First-principles data

NaCo3GeO8 (R-3m) by r²SCAN (remark: the magnetic order is undecided) => site magnetic moment (max.) 0.53 μ_B, saturation magnetic polarisation J_s 0.15 T, absolute DOS spin polarization at E_F 100 %, min(E_non-FM) − E_FM 0.0 meV per magnetic atom
Ca2MnN3 (C2/c) by r²SCAN => site magnetic moment (max.) 1.27 μ_B, saturation magnetic polarisation J_s 0.00 T, min(E_non-FM) − E_FM -42.4 meV per magnetic atom
monoclinic HfZrCuZn2Al (Cm) by r²SCAN => site magnetic moment (max.) 0.67 μ_B, saturation magnetic polarisation J_s 0.25 T, absolute DOS spin polarization at E_F 3 %, min(E_non-FM) − E_FM 17 meV per magnetic atom
orthorhombic MnFe5Al6 (Cmmm) by r²SCAN => site magnetic moment (max.) 3.03 μ_B, saturation magnetic polarisation J_s 0.04 T, absolute DOS spin polarization at E_F 5 %, min(E_non-FM) − E_FM -95 meV per magnetic atom